Calculated properties

Within GGA-PBEsol, Ga substituting for W (site 1 of 2) in monoclinic WO3 in P21/c, No. 14 (site fraction 1/8) is found to have a substitution energy E_sub of 8.01 eV.
Be substituting for Al (next to 2 As and 2 Sb) in GaAl3As3Sb in Amm2, No. 38 (site fraction 1/12) was studied in HSE (remark: doubtful: it includes the strain energy of another functional's geometry), where its substitution energy E_sub equals 1.12 eV.
Cl substituting for Se in a sheet of TeSe2 (site fraction 1/24) was studied in r²SCAN (remark: doubtful: it includes the strain energy of another functional's geometry), where its substitution energy E_sub equals -0.24 eV.
Within SCAN+rVV10, Si substituting for As (next to 2 Hf, 4 Pd and 1 Ti) in Hf2TiPd4As4 in Pm, No. 6 (site fraction 1/16) is found to have a substitution energy E_sub of 0.41 eV.
Pb substituting for Zr in ZrNb3C2N2 in P4/mmm, No. 123 (site fraction 1/4) was studied in r²SCAN, where its substitution energy E_sub equals 7.79 eV.
Within OFR2, Bi substituting for Sn in A15 Mo3Sn in Pm-3n (1 in 8) (remark: doubtful: it includes the strain energy of another functional's geometry) is found to have a substitution energy E_sub of 1.71 eV.
Within MS0, Nb substituting for W in W3Ru in Pm-3n (1 in 24) (remark: doubtful: it includes the strain energy of another functional's geometry) is found to have a substitution energy E_sub of -0.49 eV.
Al substituting for Sn in SnGe2Si2 in P-1 (1 in 6) was studied in r²SCAN (remark: doubtful), where its substitution energy E_sub equals 0.02 eV.
Within GGA-PBEsol, Cr substituting for Mo in TiTaMoRh in F-43m, No. 216 (site fraction 1/8) is found to have a substitution energy E_sub of 0.51 eV.
Within r2SCAN+rVV10, Cd substituting for Al (site 2 of 3) in ScGa3Al3N7 in Cm, No. 8 (site fraction 1/9) is found to have a substitution energy E_sub of 5.79 eV.
S substituting for Te (6-fold site) in Nb3Te4 in P63/m, No. 176 (site fraction 1/16) was studied in r²SCAN, where its substitution energy E_sub equals -1.04 eV.
Within r²SCAN, Fe substituting for In in CuInTe2 in I-42d (1 in 8) is found to have a substitution energy E_sub of 1.32 eV.
Within r2SCAN+rVV10, Ge substituting for Si in CoPdSi in P4/nmm, No. 129 (site fraction 1/8) is found to have a substitution energy E_sub of 0.77 eV.
Within GGA-PBEsol, Se substituting for S in Pd2AgS3 in P-3m1, No. 164 (site fraction 1/18) is found to have a substitution energy E_sub of 0.10 eV.
Within SevenNet-0 (machine-learned potential), Sn substituting for Al (site 1 of 2) in ScAlN2 in P3m1, No. 156 (site fraction 1/8) is found to have a substitution energy E_sub of 2.75 eV.
Be substituting for Al (site 1 of 3) in InGa4Al3As8 in Pm, No. 6 (site fraction 1/6) was studied in PET-OMAD-S (machine-learned potential), where its substitution energy E_sub equals 0.71 eV.